Simulation summary

We ran PBE0@PBE on HfZrO4 [P-4m2] and found that its calculated band gap is 7.0 eV.

We ran SevenNet-l3i5 (machine-learned potential) on In3NPAs [P3m1] (remark: without LO-TO splitting) and found that its highest Γ-point phonon frequency is 472 1/cm.

We ran DFT-LDA on Ge9Si [R3m] (under biaxial strain of +1.5% in the (10-10) plane) and found that its calculated band gap is 0.0 eV.

We ran HSE06 hybrid DFT on LiCa3MgB3N6 [R-3m] (+1.2% biaxial strain in the (0001) plane) and found that its calculated minimum direct energy gap is 3.743 eV.